formula  symmetry  system  functional  result  experiment
Lu2ZnS4  Fd-3m  on the lattice of Lu2CdS4  MACE-MPA-0 (machine-learned potential)  bulk modulus B 47 GPa  -
rock-salt ScN  Fm-3m  +1% biaxial strain in the (111) plane  PBE  E$_{strained}$ − E$_{unstrained}$ 3.136 meV atom⁻¹; mean in-plane normal stress in the tension-positive convention 4.517 GPa  -
wurtzite AlP  P63mc  -  r²SCAN  atomic volume 20.5 Å^3/atom  -
tetragonal WO$_3$  P4/nmm  -  PBEsol  crystallographic density D$_x$ 6.907 g/cc; lattice constant a 5.338 Å; lattice parameter c 3.913 Å  a = 5.25, c = 3.915 Å (α (tetragonal), phase stable 720 to 900 C); WO3 (P21/c): density 7.16 g/cm³ (specific gravity)